First-principles data

| Formula | Space group | Method | n-type doping limit below the conduction band minimum [eV] |
|---|---|---|---|
| Cu2SiO3 | Amm2, No. 38 | the study of doping limits (r2SCAN, against HSE06's band edges) | 1.31 |